Compound, Symmetry, Functional, Computed band gap [eV]
TlUH2F8, #2, HSE06, 4.26